DFT (r2SCAN) predicts that Ba2GeIn3 (Cm) has a bulk modulus B_0 of 34 GPa.